First-principles data

YCrRu (Imma, No. 74), (121) surface plane; r2SCAN; work function: 3.56 eV